trigonal Ba2NiZn3Si2 (P3m1); DFT-PBEsol; lowest optical phonon at the zone centre (negative if imaginary) 48.03 cm⁻¹
tetragonal InBi (P4/nmm), ε_biax = +1.5% in the (100) plane; DFT (r2SCAN); lowest optical phonon at the zone centre (negative if imaginary) 36.50 cm⁻¹
trigonal KNaMnCl6 (P312); MACE-MPA-0 (machine-learned potential); lowest optical phonon at the zone centre (negative if imaginary) 27.91 cm⁻¹
LaGeTe3 (P-31m); MACE-MPA-0+D3(BJ) (machine-learned potential); lowest optical phonon at the zone centre (negative if imaginary) 19.86 cm⁻¹
MgCd2ZnSe4 (P1); PET-OMAD-S+D3(BJ) (machine-learned potential); lowest optical phonon at the zone centre (negative if imaginary) 32.94 cm⁻¹
NbCoSi (F-43m), on the lattice of MoCoSi; DFT (r2SCAN); lowest optical phonon at the zone centre (negative if imaginary) 312.2 cm⁻¹
monoclinic C2H6Hg2O6S2 (C2/c); rVV10; lowest optical phonon at the zone centre (negative if imaginary) 28.95 cm⁻¹
cubic Ti3HfO (Pm-3m); hybrid DFT (HSE06); lowest optical phonon at the zone centre (negative if imaginary) 158.1 cm⁻¹
LiNbIrIn (F-43m); DFT (r2SCAN); lowest optical phonon at the zone centre (negative if imaginary) 166.1 cm⁻¹
tetragonal TiNi4Al3 (I4/mmm); MACE-MPA-0 (machine-learned potential); lowest optical phonon at the zone centre (negative if imaginary) 119.1 cm⁻¹
orthorhombic La3Zn2Sn2 (Immm); MACE-MPA-0 (machine-learned potential); lowest optical phonon at the zone centre (negative if imaginary) 38.58 cm⁻¹
Cd2GeTe4 (I-42m); DFT-PBEsol; lowest optical phonon at the zone centre (negative if imaginary) 43.32 cm⁻¹
cubic ScAuLiAl (F-43m); BEEF-vdW; lowest optical phonon at the zone centre (negative if imaginary) 170.4 cm⁻¹
trigonal CsCdInCl6 (P312); PET-MAD-S 1.6+D3(BJ) (machine-learned potential); lowest optical phonon at the zone centre (negative if imaginary) 44.71 cm⁻¹
triclinic C10H8Br2Cl2N2Pd (P-1), at 1 GPa; rVV10; lowest optical phonon at the zone centre (negative if imaginary) 44.61 cm⁻¹
cubic BeTiIrGa (F-43m); PET-OMAD-S (machine-learned potential); lowest optical phonon at the zone centre (negative if imaginary) 154.9 cm⁻¹
monoclinic C18H8N4O2 (C2/m); rVV10; lowest optical phonon at the zone centre (negative if imaginary) 52.34 cm⁻¹
tetragonal Hf3VO8 (P-4m2); SevenNet-0 (machine-learned potential); lowest optical phonon at the zone centre (negative if imaginary) -125.3 cm⁻¹
tetragonal LuNb2Al4 (I4/mmm); MACE-MPA-0 (machine-learned potential); lowest optical phonon at the zone centre (negative if imaginary) 73.88 cm⁻¹
tetragonal BaVNiP2 (I-4m2); MACE-MPA-0 (machine-learned potential); lowest optical phonon at the zone centre (negative if imaginary) 87.03 cm⁻¹
trigonal Cs2CuNiCl6 (P-3m1); PET-OMat-S (machine-learned potential); lowest optical phonon at the zone centre (negative if imaginary) -140.3 cm⁻¹
hexagonal IrGa2Al6 (P-62m); MACE-MPA-0 (machine-learned potential); lowest optical phonon at the zone centre (negative if imaginary) 88.68 cm⁻¹
tetragonal ZrPt5Cu2 (I4/mmm); SevenNet-l3i5 (machine-learned potential); lowest optical phonon at the zone centre (negative if imaginary) 76.94 cm⁻¹
trigonal PdNi3Au3In3 (P3m1); PET-OMat-S (machine-learned potential); lowest optical phonon at the zone centre (negative if imaginary) 42.33 cm⁻¹